Calculated properties

We ran SOGGA11 on Mg5Hf3 (I4/mmm) and found that its density of states within about 0.2 eV of the Fermi level is 0.990 states/eV per atom.
When Ir5Pd (P4/mmm) (on the lattice of Pt5Pd) is calculated with HSE06, the density of states within about 0.2 eV of the Fermi level is 0.842 states/eV per atom, the shear modulus (Hill average) is 149.0 GPa, the Young's modulus (Hill average) is 369.6 GPa, the elastic constant C11 is 412.3 GPa, the elastic constant C12 is 132.5 GPa and the elastic constant C13 is 163.9 GPa.
We ran PBEsol+SOC on Ru₂Al₃ intermetallic (I4/mmm, no. 139) (-0.5% (001) biaxial strain) and found that its density of states within about 0.2 eV of the Fermi level is 0.280 states/eV per atom.
When europium cobalt phosphide (EuCo₄P₃) (P4/mmm, no. 123) is calculated with r2SCAN, the density of states within about 0.2 eV of the Fermi level is 0.474 states/eV per atom, the spin polarisation near the Fermi level is 19.04 %, the shear modulus (Hill average) is 83.07 GPa, the Young's modulus (Hill average) is 206.1 GPa, the elastic constant C11 is 297.0 GPa and the elastic constant C12 is 103.8 GPa.
We ran HSE06 on SrPdCu₄ intermetallic (P6̄m2, no. 187) and found that its density of states within about 0.2 eV of the Fermi level is 0.225 states/eV per atom.
We ran r2SCAN on Ce3Ni2B2N3 (I4/mmm) (+1% biaxial strain in the (001) plane) and found that its density of states within about 0.2 eV of the Fermi level is 1.022 states/eV per atom, its energy relative to the unstrained cell is 2.900 meV/atom and its mean in-plane stress, positive in tension is 3.246 GPa.
When silver gallium selenide (AgGaSe₂) (P3m1, no. 156) is calculated with PBEsol, the density of states within about 0.2 eV of the Fermi level is 0.116 states/eV per atom.
We ran r2SCAN on Zr2TiGe2 (P4/mbm) and found that its density of states within about 0.2 eV of the Fermi level is 0.908 states/eV per atom.